Task: estimate the ωB97X-D3(BJ) result for the gas-phase silylation SiH(N(CH3)2)3 + SiH4 → CH3N(CH3)SiH(SiH3)N(CH3)CH3 + HN(CH3)2.
Answer: singlet TS entropy relative to isolated reactants (T = 298 K, p = 1 bar) -153.6 J/(mol K) and zero-point energy of the singlet transition state relative to the separated reactants 13.1 kJ/mol

Task: estimate the ωB97X-D3(BJ) result for the gas-phase abstraction MoH2Cp2 + NH2 → MoHCp2 + NH3.
Answer: entropy of activation at 298 K with respect to the free reactants (doublet channel, 1 bar standard state) -121.2 J/(mol K) and vibrational zero-point component of Δ‡H on the doublet PES referenced to the separated reactants 5.3 kJ/mol